DFT results

Within r2SCAN with HSE06 band edges, C at the Ga position (CGa) in hexagonal gallium nitride (at the chemical-potential limit giving the lowest formation energy, Δμ(C) = 0 eV, Δμ(Ga) = -0.27 eV (elemental references)) (remark: not checked against measurements) is found to have an energy of formation for net charge +1 with the electron chemical potential at the VBM of 2.65 eV, an energy of formation for net charge -1 with the electron chemical potential at the VBM of 9.42 eV and an E<sub>form</sub> (E<sub>F</sub> at midgap) of 4.25 eV.
Within ωB97M-V//r2SCAN+rVV10, HI on the hydroxylated (0001) face of alpha-phase Al<sub>2</sub>O<sub>3</sub> bearing 15.3 bridging OH nm⁻² (coverage 0.73 per nm², reacted: split into I (unbound) and H (on O), 1 I-H bond opened) (remark: not checked against measurements; other products may be lower) is found to have a reactive chemisorption energy, gas-phase reference (negative = exothermic) of -1.15 eV.
Within r2SCAN+rVV10 with PBEsol's Born charges and ε∞, (Al, H) co-doped rutile TiO<sub>2</sub> (1 Ti-site Al and 1 interstitial H in 8 f.u.) (most stable ordering in the search, (001) layer under +2% equibiaxial strain, P1 phase, a ≤ b along the ideal rutile axes, evaluated for one domain at constant strain and 0 K) (remark: this method missed its lab check; undoped rutile TiO2 comes out much too soft) is found to have a lowest eigenvalue of ε(0) of 66.3, a second-largest eigenvalue of the total (electronic + ionic) dielectric tensor of 98.9 and a largest principal component of the total (electronic + ionic) static dielectric tensor of 149.
Within r2SCAN+rVV10, the reaction Hf(OtBu)4 → Hf(OtBu)3* + OtBu* (Hf(OtBu)4 = tetrakis(tert-butoxo)hafnium) at a full inhibitor layer of trimethoxy(propyl)silane (bound by Si(nPr)(OMe)3 → SiC6H15O3* + ½ H2; 1.9 per nm²), less one molecule per cell, on bare Ru(0001) (1.57 nm² cell) is found to have an interatomic distance between the reacting hafnium and oxygen atoms at the transition state of 3.44 angstrom, an interatomic distance between the reacting hafnium and ruthenium atoms at the transition state of 2.97 angstrom and an interatomic distance between the reacting oxygen and ruthenium atoms at the transition state of 2.05 angstrom.
the aqueous cleavage of the Si-N bond of Si(NH2)2(OH)-NHSiH3 (a cluster model of silicon nitride) by HO2⁻ (keeping its O-O bond) (associative pathway, 3 additional explicit waters, etchant concentration 1 mol/L) was studied in r2SCAN-D4/SMD//B3LYP-D4 (remark: this method missed its lab check; in ωB97M-V/SMD it lies below a neighboring minimum, so is no barrier from that side), where its Gibbs free energy of the second transition state (H transfer) relative to the separated reactants at 25 °C equals 10.9 kJ mol⁻¹.
Within r2SCAN, an O atom (bonded to 3 Ga; 2.37 Å from the defect) at an O vacancy (charge +2; the missing O was bonded to 3 Ga; nearest metals Ga at 2.0 Å, Ga at 2.1 Å, Ga at 2.7 Å, Ga at 3.0 Å and Ga at 3.0 Å) in amorphous Ga2O3 (remark: not checked against measurements; a learned potential made the glass; without the cell's charged background, about 0.2 eV higher per unit of positive charge; with the core hole its sign may differ) is found to have an initial-state ΔBE(O 1s) vs. the O mean in the defect-free film of 0.38 eV and an O 1s binding energy shift in the initial-state approximation, relative to the same atom without the defect of 0.19 eV.
Within r2SCAN on r2SCAN+rVV10 geometries, a C atom (bonded to H, C and S, and to Mo of the surface) of intact adsorbed thiophene on bare (110)-oriented molybdenum surface (at a coverage of 0.89/nm²) (remark: at best metastable, as a reacted form is lower) is found to have a C Bader charge (ground state) of -0.34 e, a q<sub>Bader</sub>(C) with the core hole (hole charge included) of -1.15 e and a ΔN<sub>Bader</sub> of the adsorbate (core-hole state minus ground state, overestimates charge transfer) of 0.87.
the aqueous conversion of [Zr(O2)(OH)2(H2O)2] (roughly trigonal prismatic, singlet, ligand bound by 2 O) to [Zr(HO2)(OH)3(H2O)] (octahedral, singlet, ligand bound by 1 O and 1 OH, protonated at coordinated O) (balanced by liquid water; ligand, in any protonation state: peroxide) was studied in ωB97M-V/SMD//B3LYP-D4 with no outer waters (remark: not checked against measurements), where its standard free energy change ΔG° at 25 °C equals 7.0 kJ mol⁻¹.
wurtzite Al0.67Sc0.33N with Ga on 33.3% of the cation sites (stress-free, one quasi-random Sc16Al16Ga16N48 cell) was studied in r2SCAN, where its a lattice parameter equals 3.282 angstrom and its c lattice parameter equals 5.120 angstrom.
polar orthorhombic (Pca21) Hf0.5Zr0.5O2 with Si on 6.25% of the cation sites ((111) film at 0% biaxial strain, one quasi-random Hf15Zr15Si2O64 cell, uniform polarization reversal through the tetragonal structure) was studied in r2SCAN+rVV10 (remark: the tetragonal structure is distorted), where its V<sub>TS</sub> per cation equals 33.54 Å^3 and its computed bandgap energy (at the transition state) equals 4.57 eV.
Within r2SCAN+rVV10, SiI4 adsorbed on α-cristobalite SiO2(101) with 4.9 single silanols per nm² (coverage 0.61 per nm², intact) is found to have a deformation energy of the substrate of 0.13 eV, a distortion energy of the adsorbate, E<sub>dist</sub>,ads of 0.01 eV, an interaction term of the adsorption energy, with adsorbate and surface in their deformed geometries of -0.78 eV, a nonlocal dispersion contribution to the adsorption energy of -0.41 eV, a ZPE change on adsorption of 0.01 eV and a largest harmonic wavenumber of the adsorbed species of 411 cm⁻¹.
Within ωB97M-V/SMD//B3LYP-D4, the aqueous cleavage of the Si-H bond of SiH2(SiH3)-H (a cluster model of silicon) by F⁻ (3 further explicit waters, etchant at 1 mol/L, associative path) (remark: this method missed its lab check) is found to have a ΔE<sub>el</sub>(separated reactants → reactant complex) of -21.3 kJ mol⁻¹, an electronic energy of the first saddle point (Si–F bond formation) measured from the separated reactants of -2.0 kJ mol⁻¹, an E<sub>el</sub>(adduct intermediate) − E<sub>el</sub>(separated reactants) of -6.4 kJ mol⁻¹, a TS2 electronic energy referenced to the free reactants (Si-H bond-breaking and H-transfer step) of 64.5 kJ mol⁻¹ and an E<sub>elec</sub>(PC) rel. to isolated reactants of -56.0 kJ mol⁻¹.